Computed values

Calculations on Sr$_{2}$Mn$_{4}$Si$_{3}$Ge (Amm2) with r²SCAN yield a Hill-averaged Poisson ratio of 0.180, a v$_{L}$ (polycrystal) of 5.462 km/s, a polycrystalline transverse sound velocity of 3.412 km/s and a Debye characteristic temperature from elastic data of 412.9 K.

Calculations on Mo$_{2}$RuTe$_{4}$ (P$\bar{1}$) with r²SCAN yield an average volume per atom of 25.9 Å³ per atom.

With r2SCAN+rVV10, we obtain for MnGeSe$_{4}$ (P2/m) a magnetization M of 0.46 μB per atom.

Calculations on a (010)-oriented Al$_{2}$VO$_{5}$ surface (Cmcm) (9.3 Å slab) with HSE06 (remark: doubtful: the run may have ended in a false, metastable or unconverged electronic or spin state) yield a maximum spin magnetic moment on a single atom of 1.229 μB.

With PET-OMat-S (machine-learned potential), we obtain for the (110) surface of Ir3Ni (P4/mmm) (3.8 Å film) a surface formation energy of 2.66 J/m².

With r²SCAN, we obtain for tantalum-site tungsten (WTa) (next to 6 Nb and 2 Ta) in ordered Ta$_{0.1875}$Nb$_{0.8125}$ (Amm2) (1 out of 6) a unit cell dimension a of 6.596 angstrom, a b-axis lattice constant of 9.331 angstrom, a unit cell dimension c of 9.327 angstrom, an average nearest-neighbor distance at the 8-coordinate dopant site of 2.811 angstrom and an atomic volume change ΔΩ/Ω$_{0}$ of -0.487 %.

Calculations on neutral antisite ruthenium on the hafnium sublattice (RuHf) in HfRuNiSi$_{2}$ (I$\bar{4}$m2) (25-atom host supercell, chemical potentials taken from the elemental phases) with PBEsol yield a formation energy of 3.08 eV.

Calculations on neutral antisite copper on the silver sublattice (CuAg) in AgCu$_{6}$ (R$\bar{3}$) (simulation box of 28 atoms) with PBEsol yield a D(E) averaged from about 0.4 eV below to about 0.4 eV above E$_{F}$ of 0.304 states/eV per atom.

With MACE-MPA-0 (machine-learned potential), we obtain for a neutral gallium-site vacancy (VGa) in Sr$_{2}$AgGa (P2$_{1}$/m) (32-atom host supercell, chemical potentials taken from the elemental phases) a formation energy of 0.83 eV.

With PBEsol, we obtain for hafnium-site scandium (ScHf) in Hf$_{2}$Ge (I4/mcm) (1 out of 16) a D(E) averaged from about 0.4 eV below to about 0.4 eV above E$_{F}$ of 0.515 states/eV per atom.

Calculations on Fe$_{8}$NiGa$_{3}$ (C2) (distant dopant pair) with r²SCAN yield a unit cell dimension a of 9.836 angstrom, a b-axis lattice constant of 9.011 angstrom, a unit cell dimension c of 6.620 angstrom and a closest separation of the Ni atom pair of 4.169 angstrom.

With r2SCAN+D3(BJ), we obtain for sulfur-site antimony (SbS) (site 2 of 3) in Zn$_{6}$S$_{3}$Se$_{2}$Te (Cm) (1 out of 9) a substitution energy of 3.00 eV.

Calculations on Pb substituting for W in scheelite-type BaWO4 (I41/a) (12.5% Pb) with PBEsol yield a computed largest energy gap near the Fermi level of 2.197 eV and a computed HOMO-LUMO gap of 0.000 eV.

Calculations on CaIn$_{2}$Zn$_{4}$ (I4/mmm) with LDA (remark: doubtful) yield a D(E) averaged from about 0.4 eV below to about 0.4 eV above E$_{F}$ of 0.368 states/eV per atom.

Calculations on Hg substituting for Al (site 3 of 3) in FeCo6Al5 (C2/m) (1 in 15) with BEEF-vdW yield a D(E) averaged from about 0.4 eV below to about 0.4 eV above E$_{F}$ of 0.509 states/eV per atom, a spin polarisation in the vicinity of the Fermi level of 13.14 %, a total spin moment per cell of 16.05 μB and a maximum spin magnetic moment on a single atom of 2.766 μB.

Calculations on CaPtGe (Imm2) with HSE06 (remark: doubtful: it includes the strain energy of another functional's geometry) yield a ΔE$_{f}$ of -0.97 eV atom⁻¹.